First-principles data

1. monoclinic HfO2 (P21/c), In on Hf's site next to interstitial Li, charge -1, spin 1/2, about C1 symmetry, nucleus: Hf with 7 O at 2.04 to 2.24 Å, 3.31 Å from the atom with the most spin: DD-PBE0 on HSE06 geometries (remark: hardly checked against measurements for such a metal; this charge is never the stable one; the orbital term is left out, and may be large; the isotropic part lacks core polarization) Hf-177 isotropic HFCC 14.2 MHz, ¹⁷⁷Hf anisotropic hyperfine parameter b (A∥ = a + 2b) -0.88 MHz